Crystal & Space group & Method & Result \\
\hline
Ca$_{3}$RuO$_{6}$ & #148 & DFT-r2SCAN & root-mean-square displacement of calcium along the c axis at 298 K 0.088 angstrom; root-mean-square displacement of calcium perpendicular to the c axis at 298 K 0.078 angstrom; root-mean-square displacement of ruthenium along the c axis at 298 K 0.069 angstrom; root-mean-square displacement of ruthenium perpendicular to the c axis at 298 K 0.062 angstrom; root-mean-square displacement of oxygen along the c axis at 298 K 0.092 angstrom; root-mean-square displacement of oxygen perpendicular to the c axis at 298 K 0.084 angstrom \\
CaLa$_{2}$PdO$_{6}$ & #14 & DFT-r2SCAN & √⟨u_a²⟩ of Ca at 298 K 0.073 angstrom; root-mean-square displacement of calcium atoms along b at 298 K 0.071 angstrom; root-mean-square displacement of calcium along the c axis at 298 K 0.075 angstrom; √⟨u_a²⟩ of La at 298 K 0.079 angstrom; root-mean-square displacement of lanthanum atoms along b at 298 K 0.074 angstrom; root-mean-square displacement of lanthanum along the c axis at 298 K 0.079 angstrom \\
Ca2BiH & P4/nmm & DFT-r2SCAN & root-mean-square displacement of calcium along the c axis at 298 K 0.104 angstrom; root-mean-square displacement of calcium perpendicular to the c axis at 298 K 0.108 angstrom; root-mean-square displacement of bismuth along the c axis at 298 K 0.091 angstrom; root-mean-square displacement of bismuth perpendicular to the c axis at 298 K 0.098 angstrom; root-mean-square displacement of hydrogen along the c axis at 298 K 0.147 angstrom; root-mean-square displacement of hydrogen perpendicular to the c axis at 298 K 0.169 angstrom \\
CsRbAuSb & P21/m & r2SCAN+rVV10 & √⟨u_a²⟩ of Au at 298 K 0.183 angstrom; root-mean-square displacement of gold atoms along b at 298 K 0.175 angstrom; root-mean-square displacement of gold along the c axis at 298 K 0.175 angstrom; √⟨u_a²⟩ of Sb at 298 K 0.186 angstrom; root-mean-square displacement of antimony atoms along b at 298 K 0.162 angstrom; root-mean-square displacement of antimony along the c axis at 298 K 0.160 angstrom \\